DFT results

We ran HSE06 on r2SCAN geometries on an In atom (bonded to 6 O at 2.09 to 2.52 Å) in a-In–Ga–Zn–O with cation ratio In:Ga:Zn = 4:1:1 (pristine structure from quench run 5) (remark: such values missed their lab check, which had only other elements; a learned potential made the glass; the sign means little, as η is near 1) and found that its C_Q(¹¹⁵In) is -191 MHz. We ran r2SCAN meta-GGA on an In atom (bonded to 6 O; to 5 O without the defect; 3.39 Å from the defect) at an O vacancy holding two H (charge 0; as two H on metals; the missing O was bonded to 4 In; nearest metals In at 2.2 Å, In at 2.2 Å, In at 2.2 Å, In at 2.4 Å and In at 3.7 Å) in amorphous InGaO_x (In/Ga = 3/1) (remark: such values missed their lab check, which had only other elements; a learned potential made the glass) and found that its C_Q(¹¹⁵In) is 296 MHz and its quadrupolar asymmetry parameter ηQ is 0.85. When an In atom (bonded to 5 O at 2.11 to 2.26 Å) in a-In–Ga–Zn–O with cation ratio In:Ga:Zn = 3:1:1 (pristine structure from quench run 6) is calculated with r2SCAN meta-GGA (remark: such values missed their lab check, which had only other elements; a learned potential made the glass), the C_Q(¹¹⁵In) is 326 MHz and the quadrupolar asymmetry parameter ηQ is 0.45. When an In atom (bonded to 6 O; 3.17 Å from the defect) at an O vacancy holding two H (charge +2; as one H on metal and a hydroxyl; the missing O was bonded to 2 In and 1 Zn; nearest metals In at 1.8 Å, Zn at 2.5 Å, Zn at 2.7 Å, In at 2.8 Å and Zn at 3.2 Å) in a-In–Ga–Zn–O with cation ratio In:Ga:Zn = 2:1:2 is calculated with HSE06 on r2SCAN geometries (remark: such values missed their lab check, which had only other elements; a learned potential made the glass; the structure isn't a minimum in HSE06; includes a lasting rearrangement of the glass), the C_Q(¹¹⁵In) is -274 MHz. We ran r2SCAN meta-GGA on an In atom (bonded to 5 O at 2.07 to 2.22 Å) (the lower in coupling of 2 such) in amorphous In-Zn oxide (In:Zn = 5:1) (defect-free, quenched sample 7) (remark: such values missed their lab check, which had only other elements; a learned potential made the glass) and found that its C_Q(¹¹⁵In) is 302 MHz and its quadrupolar asymmetry parameter ηQ is 0.70. When an In atom (neighbours O at 2.03, 2.14, 2.16, 2.16, 2.20 and 2.34 Å; nearest metal Ga at 2.99 Å; 3.33 Å from the defect) at interstitial H (charge +1; as a hydroxyl; nearest metals Ga at 2.6 Å, Ga at 2.6 Å, Ga at 2.7 Å, Ga at 3.1 Å and In at 3.3 Å) in amorphous InGaO_x (In/Ga = 1/2) is calculated with r2SCAN meta-GGA (remark: such values missed their lab check, which had only other elements; a learned potential made the glass; includes a lasting rearrangement of the glass), the C_Q(¹¹⁵In) is 211 MHz and the quadrupolar asymmetry parameter ηQ is 0.78. We ran LAK on r2SCAN geometries on an In atom (bonded to 5 O and 1 H; to 6 O without the defect; 1.98 Å from the defect) at interstitial H (charge -1; as H on metal; nearest metals In at 1.9 Å, In at 2.0 Å, In at 2.6 Å, In at 3.2 Å and In at 3.5 Å) in amorphous InZnO_x (In/Zn = 1/1) (remark: such values missed their lab check, which had only other elements; a learned potential made the glass; usually not the lowest form at this charge) and found that its C_Q(¹¹⁵In) is 235 MHz. When an In atom (bonded to 5 O; to 6 O without the defect; 3.93 Å from the defect) at an O vacancy (charge +2; the missing O was bonded to 4 In; nearest metals In at 2.1 Å, In at 2.3 Å, In at 2.6 Å, In at 2.7 Å and In at 3.3 Å) in amorphous-phase In2O3 is calculated with r2SCAN meta-GGA (remark: such values missed their lab check, which had only other elements; a learned potential made the glass), the C_Q(¹¹⁵In) is 246 MHz and the quadrupolar asymmetry parameter ηQ is 0.81.